First-principles data

formula & space group & case & method & remark & a_iso(¹⁴N) [MHz] & ¹⁴N anisotropic hyperfine constant b (A∥ = a + 2b) [MHz] \\
\hline
wurtzite AlN & P63mc & Sc on Al's site next to interstitial H, charge 0, spin 1/2, about Cs symmetry, nucleus: N with 3 Al at 1.87 to 1.88 Å, 1 Sc at 2.11 Å and 1 H at 2.15 Å, 2.15 Å from the atom with the most spin & r2SCAN on HSE06 geometries & this charge is never the stable one; in a test radical the isotropic part was over 25% off the all-electron value & 11.9 & 3.82 \\